Compound	Space group	Case	Theory	Result
ordered Hf₀.₅Zr₀.₅S₀.₇₅Se₁.₂₅	P1	neutral Zr-on-Hf antisite (next to 6 Se), 24-atom cell, from the pure elements	rVV10	defect formation energy -0.10 eV
HfNi2Si2	P4/nmm	-	WC	density of states within about 0.4 eV of the Fermi energy 0.452 states/eV per atom
Ti2Nb2CN3	P4/mmm	(110) surface, 6.5 Å film	HSE06 hybrid DFT	calculated band gap E_g 0.00 eV
hexagonal diamond Si	-	Te substitutional, 1 in 72	DFT (PBEsol)	calculated electronic gap between occupied and empty levels 0.000 eV